DFT results

RbYCl4 (C2/c) | r²SCAN+rVV10 | E_hull 52 meV/atom | cohesive energy per atom 4.31 eV per atom | density 2.79 g cm⁻³
BaCaAu2 (P4/mmm) | DFT (r2SCAN) | partial DOS of Ba 5d states at EF per eV and Ba atom 0.98 | partial DOS of Ca 3d states at EF per eV and Ca atom 0.56 | partial DOS of Au 5d states at EF per eV and Au atom 0.048
Sr₃Pt₂Zn₉ (#71) | DFT (r2SCAN) | total DOS at the Fermi energy calculated with SOC 0.39 per eV per atom
Y₅CoGa₂ (#55) | DFT (r2SCAN) | V/N 24.6 Å3/atom